First-principles data

crystal, symmetry, case, theory, remark, result
Cs₂P₂SO₅, Imm2, -, PBEsol, -, highest zone-centre vibration of the computed cell 1223 cm⁻¹
Ba2MgMoO6, Fm-3m, -, HSE06, -, energy of formation -2.72 eV per atom
IrGe₂, Fm3̄m, -, LDA, without LO-TO splitting, top optical phonon 190 cm⁻¹
SnTeS4, C2/m, -, HSE06+D3, -, calculated smallest direct gap 1.497 eV
ZnCuAs, P6₃mc, +2.4% biaxial strain in the (11-20) plane, r2SCAN, -, "density of states within about 0.2 eV of the Fermi level 0.065 states/eV per atom; energy relative to the unstrained cell 7.109 meV/atom; mean in-plane stress, positive in tension 2.577 GPa"
Al₂ZnCu₅, Cmmm, -, SevenNet-l3i5 (machine-learned potential), doubtful: it relaxed to a cell whose proportions differ from the given one's by over 8%, volume 12.8 Å³ per atom
Ti₂HfS₆, P3̄1m, -1% biaxial strain in the (0001) plane, HSE06+D3(BJ), -, "calculated smallest direct gap 1.510 eV; energy relative to the unstrained cell 2.359 meV/atom; mean in-plane stress, positive in tension -2.023 GPa"
Ni₂ZnCa₂, Immm, on the lattice of Ca2MgNi2, vdW-DF-cx, -, density of states within about 0.2 eV of the Fermi level 0.510 states/eV per atom
TaLaN₂O, Pmc2₁, -, r2SCAN, doubtful, hole mass (harmonic mean over directions) 1.419 m_e
AuRbF₄, Immm, -, PBEsol, -, energy of formation -1.76 eV per atom
GeTiN₂O, I4mm, -, RPA@r2SCAN, -, energy of formation -1.05 eV per atom
AuAg₃TeSe, R3, -, r2SCAN, -, volume 24.0 Å³ per atom
HgCd₂S₂Se, P1, -, PET-OMat-S+D3(BJ) (machine-learned potential), -, energy of formation -0.44 eV per atom
TcRbF₆, Fm3̄m, -, PET-OMat-S (machine-learned potential), without LO-TO splitting, top optical phonon 627 cm⁻¹
PbSr₄Te₃Se₂, Cm, -, rev-vdW-DF2, -, calculated band gap 1.89 eV
AuSr₂O₂Br, R3̄m, -, BLYP, doubtful, mean electron mass 0.73 electron masses